[HISS] missing O atom near the interface of SiO2 with 4H-SiC(11-20), d = 2.2 Å from interface 2 into a-SiO2, local coordination 2 × Si (remark: one site in one model; one charge is only metastable; not converged with the cell's size; the same calculation in HSE06 missed its lab check): ε(+2/0) − E_VBM, 4H-SiC = -0.10 eV